Computed values

crystal & space group & case & theory & remark & result \\
\hline
Y4Ag4Se3STe4 & Pm & - & GGA-PBEsol & - & theoretical E$_{gap}$ 1.49 eV \\
CoNi4Cu3 & Cmm2 & - & EAM (force field) & - & atomic volume 11.3 A^3/atom \\
CaNiCl$_{4}$ & #140 & - & MACE-MPA-0 (machine-learned potential) & without LO-TO splitting & highest-frequency Γ mode without LO–TO splitting 286 1/cm \\
SbSO & #139 & - & r²SCAN & - & DOS within ~0.2 eV of E$_{F}$ 0.060 states/eV per atom \\
VSn3S4Te4 & C2 & - & r²SCAN & doubtful: it includes the strain energy of another functional's geometry & E$_{form}$ -0.36 eV per atom \\
HfNb$_{2}$AlC$_{2}$ & #194 & - & HSE & doubtful: it includes the strain energy of another functional's geometry & E$_{form}$ -0.83 eV per atom \\
Sc$_{2}$NbVO$_{8}$ & #119 & - & HSE & - & theoretical E$_{gap}$ 4.64 eV \\
Cr3Si-type Mo$_{3}$Al & - & under uniaxial strain of -1% in the [111] direction & EAM (force field) & - & strain energy per atom 1.165 meV/atom; σ (uniaxial, tension positive) -2.250 GPa \\
Cu$_{4}$AgAl$_{5}$ & #123 & under uniaxial strain of +1.2% in the [110] direction & r²SCAN & doubtful: the cells may differ in a second way, such as a distortion that only some of them made, so their differences needn't come from the stated change & a-axis lattice constant 2.860 Å; length of lattice vector c 16.73 Å; shortest Cu–neighbor distance in the first coordination shell 2.549 Å; longest center-to-vertex distance in the Cu coordination polyhedron 2.860 Å; average transverse strain -0.858 % \\
Nb2MoIrO8 & Imm2 & - & LAK & - & total magnetic moment per atom 0.08 μB per atom \\
Ga$_{6}$PAs$_{5}$ & #5 & - & HSE & - & a-axis lattice constant 12.62 Å; lattice parameter b 5.644 Å; length of lattice vector c 7.985 Å; calculated density 5.070 g/cm^3; ⟨d$_{NN}$⟩ 2.423 Å; cell angle beta (conventional cell) 108.4 degrees \\
indium oxide bromide & #59 & using the TlOBr cell parameters & PET-OMAD-S+D3(BJ) (machine-learned potential) & - & bulk modulus 23 GPa \\
La$_{2}$Sc$_{4}$As$_{2}$S & #8 & - & r²SCAN & - & atomic volume 24.2 A^3/atom \\
Pb$_{2}$SnTiO$_{6}$ & #160 & - & HSE & - & theoretical lowest direct band-gap energy E$_{dir}$ 3.825 eV \\
Fe$_{5}$Sn & #164 & -4.5% (0001) biaxial strain & PBEsol+SOC & - & total magnetic moment per atom 1.78 μB per atom \\
CaYCo$_{2}$Ga & #44 & - & HSE & - & E$_{form}$ 0.08 eV per atom \\
LiNbO3-type zinc metagermanate & #161 & at 3 GPa & GGA-PBEsol & - & m$_{e}$* 0.23 m0 \\
In$_{3}$AlN$_{3}$As & #6 & +1.2% (100) biaxial strain & DFT-LDA & - & strain energy per atom 3.396 meV/atom; ⟨σ$_{∥}$⟩ (tension positive) 2.686 GPa \\
CoPb & #12 & - & r²SCAN+rVV10 & - & theoretical E$_{gap}$ 0.00 eV \\
VZrInAl & #99 & - & DFT-LDA & - & DOS within ~0.2 eV of E$_{F}$ 0.736 states/eV per atom \\
TaNbAs2 & Cm & - & r²SCAN & - & calculated density 9.919 g/cm^3; ⟨d$_{NN}$⟩ 2.616 Å; a-axis lattice constant 13.86 Å; lattice parameter b 3.454 Å; length of lattice vector c 5.990 Å; cell angle beta (conventional cell) 98.25 degrees \\
magnesium metasilicate & #14 & - & optB86b-vdW & - & m$_{e}$* 0.44 m0 \\
ordered Ta$_{0.5}$Nb$_{0.5}$CoSi$_{2}$ & #115 & - & GGA-PBEsol & - & E$_{form}$ -0.37 eV per atom \\
Lu3Si & Pm-3m & - & DFT-LDA & - & DOS within ~0.4 eV of E$_{F}$ 0.974 states/eV per atom \\